Bromine incorporated on the oxygen sublattice (4-fold site) in orthorhombic LaTiO<sub>3</sub> (space group Pnma) (1/24 substitution) was studied in r²SCAN, where its lattice constant a equals 5.600 Å, its b equals 8.175 Å, its unit cell dimension c equals 5.592 Å, its average distance from the dopant site to its 2 nearest neighbors equals 2.412 Å and its relative change in mean atomic volume equals 4.200 %. Within r²SCAN+D4, the AlB<sub>3</sub>N<sub>4</sub>(11-20) surface (space group R3m) (d<sub>slab</sub> = 6.7 Å) is found to have an electron affinity of 3.02 eV. the Mg<sub>2</sub>AuAg(110) surface (space group Fm-3m) (d<sub>slab</sub> = 9.2 Å) was studied in SevenNet-l3i5 (machine-learned potential), where its surface energy per unit area equals 0.65 J m-2. Within HSE03, the Y<sub>4</sub>CuZn<sub>2</sub>Ga(11-20) surface (space group R-3m) (d<sub>slab</sub> = 9.9 Å) is found to have a calculated band gap of 0.00 eV.